Q: What does PBEsol give for Lu₂B in Fm-3m, cubic?
A: The K_0 is 82 GPa.

Task: estimate the PET-OMat-S (machine-learned potential) result for BaAsH in P2₁/m, monoclinic.
Answer: K_0 28 GPa

Task: estimate the MACE-MPA-0 (machine-learned potential) result for ordered Sn₀.₅Ge₀.₅S₀.₅Se₀.₅ in R3m, rhombohedral.
Answer: K_0 31 GPa

Task: estimate the PBEsol+D3(BJ) result for Ba₂HfSe₄ in I4/mmm, tetragonal.
Answer: K_0 58 GPa

Q: What does rVV10 give for CaPb₂BrCl₅ in Cm, monoclinic?
A: The K_0 is 24 GPa.

Q: What does PET-OMat-S (machine-learned potential) give for Y₂Se₂S in P-1, triclinic?
A: The K_0 is 43 GPa.

Task: estimate the PBEsol result for Zr₃NiCu₂Al₃ in P-62m, hexagonal.
Answer: K_0 138 GPa

Q: What does SevenNet-0 (machine-learned potential) give for LaIr₃Zn₂ in P6/mmm, hexagonal?
A: The K_0 is 149 GPa.

Q: What does HSE06 give for TiMoNiAl in F-43m, cubic?
A: The K_0 is 172 GPa.

Q: What does rVV10 give for ZrMoSe₂Te₂ in P2/m, monoclinic?
A: The K_0 is 36 GPa.

Task: estimate the r2SCAN result for Mg2SnTe3 in Immm.
Answer: K_0 48 GPa

Task: estimate the PBEsol result for IrCuGaAl in Cmme, orthorhombic.
Answer: K_0 191 GPa

Q: What does PBEsol give for HfZrCS in P-6m2, hexagonal?
A: The K_0 is 185 GPa.

Q: What does PBEsol give for WRu₂Si in P4/mmm, tetragonal?
A: The K_0 is 314 GPa.

Q: What does PET-OMAD-S+D3(BJ) (machine-learned potential) give for Sr₂GeI₆ in R-3m, rhombohedral?
A: The K_0 is 17 GPa.

Q: What does PBEsol give for InPS3Se in P1?
A: The K_0 is 20 GPa.